Calculated properties

DFT (r2SCAN) predicts that a Zn atom (bonded to 4 O; 3.89 Å from the defect) at an O vacancy holding one H (charge +1; as H on metal; the missing O was bonded to 2 In, 1 Ga and 1 Zn; nearest metals Ga at 1.8 Å, In at 2.2 Å, In at 2.3 Å, Zn at 2.4 Å and In at 3.6 Å) in amorphous InGaZnO4 (cooled at 270 K/ps) (remark: such values missed their lab check; a learned potential made the glass) has a ⁶⁷Zn NQCC (C_Q) of 27.1 MHz and a quadrupolar asymmetry of 0.29.